DFT results

Calculations on a Mn dopant on a Ni site (MnNi) (next to 9 Ni and 3 Si) in hexagonal Ni<sub>5</sub>Si (P-62m) (site fraction 1/30) with DFT-HSE06 (remark: doubtful) yield a net spin moment of the cell of 21.45 μB.

Calculations on a Sn dopant on a Cu site (SnCu) in orthorhombic Cu<sub>2</sub>SiS<sub>3</sub> (Cmc2<sub>1</sub>) (site fraction 1/12) with r2SCAN+rVV10 yield a net spin moment of the cell of 1 μB and a largest spin moment on one atom of 0.206 μB.

With DFT-PBEsol, we obtain for a Ni dopant on a Cu site (NiCu) (site 1 of 3) in triclinic In<sub>4</sub>Cu<sub>3</sub>AgTe<sub>8</sub> (P1) (site fraction 1/6) (remark: doubtful) a net spin moment of the cell of 0.500 μB and a largest spin moment on one atom of 0.259 μB.

With DFT-r2SCAN, we obtain for a neutral Cs vacancy defect (VCs) (8-fold site) in tetragonal NbCs<sub>3</sub>O<sub>8</sub> (I-42m) (periodic cell with 24 atoms) a net spin moment of the cell of 1 μB and a largest spin moment on one atom of 0.086 μB.

With PBEsol+D3, we obtain for a neutral P vacancy defect (VP) (next to 3 Al and 1 Ga) in trigonal Al<sub>2</sub>GaP<sub>3</sub> (P3m1) (periodic cell with 24 atoms) (remark: doubtful: the moment doesn't fit the electron count, so bands are partly filled on this k-mesh) a net spin moment of the cell of 0.778 μB and a largest spin moment on one atom of 0.134 μB.

With DFT-PBEsol, we obtain for neutral antisite Ir on the Te sublattice (IrTe) in cubic IrAsTe (P2<sub>1</sub>3) (periodic cell with 48 atoms) a net spin moment of the cell of 1 μB and a largest spin moment on one atom of 0.374 μB.

With LDA+U, we obtain for a Hf dopant on a Bi site (HfBi) in a sheet of Bi<sub>2</sub>NiF<sub>8</sub> (site fraction 1/6) (remark: not the ground state) a net spin moment of the cell of 5 μB and a largest spin moment on one atom of 1.591 μB.

Calculations on an Ir dopant on a Si site (IrSi) (site 1 of 2) in orthorhombic SiO<sub>2</sub> (Ibam) (site fraction 1/12) with DFT-PBEsol yield a net spin moment of the cell of 1 μB and a largest spin moment on one atom of 0.445 μB.

Calculations on a Pb dopant on an In site (PbIn) in D019 InNi<sub>3</sub> (site fraction 1/6) with DFT-PBEsol (remark: doubtful) yield a net spin moment of the cell of 1.935 μB.

With r2SCAN+rVV10, we obtain for a Se dopant on a Br site (SeBr) (site 2 of 2) in rhombohedral InTl<sub>2</sub>ScBr<sub>6</sub> (R3) (site fraction 1/18) a net spin moment of the cell of 1 μB and a largest spin moment on one atom of 0.254 μB.

With DFT (LDA), we obtain for a Ga dopant on a Ge site (GaGe) in tetragonal Y<sub>2</sub>GeMoO<sub>8</sub> (I-4) (site fraction 1/4) a net spin moment of the cell of 1 μB and a largest spin moment on one atom of 0.133 μB.

With DFT-r2SCAN, we obtain for a neutral As vacancy defect (VAs) (site 4 of 4) in rhombohedral Al<sub>3</sub>Ga<sub>2</sub>PAs<sub>4</sub> (R3m) (periodic cell with 70 atoms) a net spin moment of the cell of 1 μB and a largest spin moment on one atom of 0.202 μB.